At the r²SCAN level, Mg2Pd2In (R-3m, No. 166) shows an ε_2^inter(3 eV) of 9.6 and an ε_2^inter(5 eV) of 4.9.